First-principles data

crystal  case  functional  remark  ΔE_vac relative to the adsorbate-free surface [eV]
amorphous SiO₂ with 4.1 Si-CH₃ groups/nm²  intact adsorbed Sn(NMe2)4, θ = 0.69 nm⁻²  r2SCAN on r2SCAN+rVV10 geometries  one small patch, and a learned potential made the glass  0.05